Computed values

- Ge-Ge bond cleavage in Ge(OH)F2-GeH3 (a cluster model of germanium) by OH⁻ in aqueous solution, with 3 extra explicit water molecules and 1 M etchant, via an associative route: ωB97M-V/SMD//B3LYP-D4 (remark: this method missed its lab check) Gibbs free energy of association of the separated reactants into the reactant complex at 25 °C -4.5 kJ/mol, Gibbs free energy of the first transition state (Ge-O bond formation and 2 H transfers) relative to the separated reactants at 25 °C 20.8 kJ/mol, free-energy difference at 25 °C (first intermediate, an adduct, minus separated reactants) -47.3 kJ/mol, G(TS2) − G(separated reactants) for the Ge–Ge bond-breaking step at 25 °C 80.4 kJ/mol, G(INT2) − G(separated reactants) at 25 °C (bond broken, new group on the center) 74.1 kJ/mol, free energy of the third activated complex (H transfer) relative to the sum of the individual reactant free energies at 25 °C 81.2 kJ/mol
- the reactant complex of the gas-phase abstraction Rh(Me-amd)(CO)2 + NH2 → Rh(CH3NC(CH2)NCH3)(CO)2 + NH3, doublet; Me-amd: N,N'-dimethylacetamidinate: r2SCAN-D4//ωB97X-D3(BJ) (remark: not checked against measurements) ΔH(298 K) relative to separated reactants -18.0 kJ/mol
- a shorted capacitor of polar (Pca21) Hf0.5Zr0.5O2 (001) between Ta-ended TaN(111) electrodes, 8 cation planes thick, ordered alloy, rock-salt TaN strained to fit the film, abrupt single-domain model, polarization counted from cubic fluorite, with 1 O removed for each outermost cation at its top interface, at the bottom electrode: PBEsol on r2SCAN+rVV10 geometries (remark: the same calculation in r2SCAN+rVV10 missed its lab check; an electrode reconstructed; includes any change in the interface's bonding) change in electron barrier height on polarisation reversal (pointing away from the electrode minus towards it) -0.83 eV
- reduced-density amorphous InGaZnO4 (ρ = 5.24 g cm⁻³), O atom (neighbours Ga at 1.84 Å (which has 4 O), Ga at 1.97 Å (5 O), Zn at 2.03 Å (5 O), In at 2.64 Å (5 O); 2.25 Å from the defect) at an O vacancy (charge +2; the missing O was bonded to 1 In and 2 Ga; nearest metals Ga at 2.0 Å, In at 2.6 Å, Zn at 2.8 Å, Ga at 2.8 Å and Ga at 3.2 Å), 1 eV line broadening, absolute energy scale set by the measured peak of ZnO: r2SCAN with a full core hole (remark: not checked against measurements; a learned potential made the glass; includes a lasting rearrangement of the glass) peak absorption cross section at the oxygen K edge (1st peak out of 2) 1.19 Mb, O K-edge XAS peak cross-section (peak 2 of 2) 0.81 Mb
- Pca2₁ ZrO2 with Si on 3.12% and Ce on 3.12% of the cation sites, fully relaxed, single Zr30SiCeO64 SQS: r2SCAN+rVV10 (remark: not checked against measurements) one third of the trace of the optical dielectric tensor 5.07
- a-Al2O3 (7.2 OH/nm²), C atom (in C12H31MoN4; bonded to 3 H and C; one of 6 alike) of reacted Mo(NtBu)2(NMe2)2 (turned into C12H31MoN4 (with H from the slab, on O)), surface coverage 0.45 nm⁻²: r2SCAN+rVV10 (remark: one small patch, and a learned potential made the glass; the surface is metastable, as it has a lower form; other products may be lower) C-H bond distance 1.09 Å, internuclear distance of the carbon-carbon bond 1.53 Å, height above the topmost non-hydrogen atom of the adsorbate-free surface 4.3 Å
- ZnSe (F-43m) with Al on 6.25% of the Zn sites (1.4×10²¹ cm⁻³), periodic array of neutral dopants, at the undoped r2SCAN lattice, no spin-orbit coupling: r²SCAN (remark: not checked against measurements) Ω_cell × rms electron–dopant matrix element M_kk′ for k and k′ 1.11 Å⁻¹ apart at 1.25 eV from the band edge 8 eV Å³
- neutral complex [Ru(H2PO4)3(H2O)3] in water, octahedral, doublet, ligand bound by 3 phosphoryl O, protonated at phosphoryl O ×6; ligand, in any protonation state: phosphate: B3LYP-D4/C-PCM with no outer waters max. harmonic vib. freq. 3784 cm⁻¹
- Ir(111) with one fcc-bound O atom per four top-layer Ir atoms (2×2 periodicity), Cl atom (in ClSn; bonded to Sn) of reacted SnCl4 (split into ClSn (on Ir) and 3 × Cl (on Ir)), surface coverage 0.98 nm⁻²: PBEsol ΔSCF on r2SCAN+rVV10 geometries (remark: not checked against measurements; other products may be lower) Cl 2p3/2 binding energy shift relative to Cl bonded to Sn in gas-phase SnCl4 (work function of the adsorbate-free surface added) -2.75 eV
- Al3Ti in I4/mmm, interstitial O next to a vacancy of Al, vacancy on the 2b Al site, in a hole beside the vacant site, D022 structure: RPBE + defect scattering theory (remark: not checked against measurements) isotropic average of the dilute-limit defect resistivity per at.% 19.8 μΩ cm per at.%
- cubic boron arsenide, migration of the carbon interstitial, path: the lowest for long-range travel, charge 0: r²SCAN (remark: a change of spin could lower the barrier; not checked against measurements) lowest eigenvalue of the saddle-point elastic dipole tensor relative to the orientation-averaged ground state (positive for lattice expansion) -7.8 eV, intermediate principal component of the activation elastic dipole, saddle point minus orientation-averaged ground state (positive if it expands the crystal) -4.9 eV, largest principal value of the saddle-point elastic dipole tensor relative to the orientationally averaged ground-state dipole tensor (positive for lattice expansion) 13.9 eV
- one additional C atom incorporated in an amorphous Ta50N32O18 matrix, avg. over cells, w/o ZPE: RPBE on rescaled r2SCAN geometries (remark: not checked against measurements; a most stable site has a host atom moved to another place, and a lower one may have been missed; a cell of the glass isn't fully settled; the settled glass's own saddles weren't calculated, which makes the barrier unsure; leaves out a cell with no converged saddle; for H in metallic glasses such barriers are mostly above the measured ones; a learned potential made the glass) diffusion energy barrier 3.40 eV
- Mo(HCl)(NH2)Cl4 adsorbed on Mo/N-terminated β-Mo2N(001): rev-vdW-DF2 (remark: some starts fell apart, so it may be short-lived) sum of net atomic Bader charges over the adsorbate -1.16 e, work function shift on adsorption at 1 adsorbate per 1.08 nm² 0.58 eV
- V_O defect in the interface region of a-La2O3 on a-SiO2, 1.2 Å into the amorphous SiO2 from interface 1, total charge 0, reaction: Si-Si + H2 → Si-H + H-Si: r2SCAN + transition-state theory with a kT/h prefactor (remark: one path at one site in one model; may include a change elsewhere in the stack; not checked against measurements) log10(k_f/s⁻¹) with zero-point energy correction at 125 °C -15.1, log10(k_f/s⁻¹) with zero-point energy correction at 400 °C -3.4, log10 k_−1 (k_−1 in s⁻¹, reverse step, ZPE-corrected) at 125 °C -18.1, log10 k_−1 (k_−1 in s⁻¹, reverse step, ZPE-corrected) at 400 °C -5.2
- a 2-atom Pd cluster on bare Si(100), with buckled dimers (p(2×2)), lowest heaped or upright form: r2SCAN+rVV10 (remark: an atom lies within the surface) shortest Pd-Pd distance in the cluster 2.66 Å, nearest-neighbor distance to a surface Si atom 2.38 Å, sum of the Bader charges of the cluster atoms -0.79 e, net spin magnetization of the cluster by Hirshfeld partitioning 0.0 μB, E_adh, frozen free-cluster reference (positive = bound) 6.52 eV
- ordinary Si-Si bond with an additional fluorine atom close to the interface between SiO2 and fully relaxed Si0.5Ge0.5(001), in the Si0.5Ge0.5, 0.7 Å away from interface 2: r²SCAN (remark: one site in one model; shallow levels aren't counted; the passivant doesn't stay bonded at the defect) q(E_F = E_VBM), Si0.5Ge0.5 1 e, most stable defect charge when the Fermi energy is at the bottom of the Si0.5Ge0.5 conduction band -1 e